Computed values

We ran GGA-PBEsol on the band of the symmetric C-H stretch of CH3 bonded to N (2 modes per cell) at the reacting site before the step (O)2Hf(NEtMe)2* + H2O → (O)2Hf(NEtMe)(OH)* + HNEtMe (earlier: Hf(NEtMe)4 binds at O-H and loses NEtMe as HNEtMe, then the grafted group loses NEtMe as HNEtMe to another O-H) on a-SiO2 surface at a coverage of 4.1 OH/nm² (1.5 nm² cell) (remark: such values missed their lab check in r2SCAN+rVV10; one small patch, and a learned potential made the glass) and found that its harmonic wavenumber (intensity-weighted mean) is 2880 cm-1.